Computed values

Within r2SCAN, GaTi2SiN5 in I41/amd is found to have a ΔHf of -1.3 eV per atom.

As14CrCs8O4 in C2 was studied in r2SCAN+rVV10, where its ΔHf equals -0.9 eV per atom.